{"formula": "Sr3Al4Si2", "sg": "C2/m", "xc": "r2SCAN meta-GGA", "average interband ε₂ between 800 and 2500 nm": 9.6}